Simulation summary

Within DD-r2SCAN, F on O's site next to a vacancy of O in monoclinic HfO2 in P21/c (on the O site with 3 Hf neighbours at a mean 2.08 Å and the O site with 3 Hf neighbours at a mean 2.08 Å, net spin 0 μB at charge +3 and 1 μB at charge +2) (remark: the pair isn't bound at some charges; such barriers missed their lab check, and real ones can be far lower) is found to have an activation barrier for capture of an electron at charge +3, Marcus model of 0.33 eV.
Within r2SCAN, a Hg dopant on a Zr site in monoclinic zirconia (μ_tot(q = -1) = 1 μB, μ_tot(q = -2) = 0 μB) (remark: one charge is never the lowest (negative U); the host also self-traps holes; such barriers missed their lab check, and real ones can be far lower) is found to have a Marcus barrier for hole capture in charge state -2 of 0.01 eV.